Simulation summary

## low-density non-crystalline InGaZnO4 (mass density 4.75 g/cm³), Zn atom (bonded to 4 O; 3.86 Å from the defect) at an O vacancy (charge 0; the missing O was bonded to 1 In and 1 Ga; nearest metals In at 1.6 Å, Ga at 1.6 Å, In at 3.2 Å, Zn at 3.6 Å and Ga at 3.8 Å)
r2SCAN results
remark: not checked against measurements; a learned potential made the glass; with the core hole its sign may differ
initial-state Zn 1s binding energy relative to the average for zinc in the defect-free film: -0.23 eV
initial-state contribution to the Zn 1s binding energy shift, referenced to the same atom with no defect present: 0.03 eV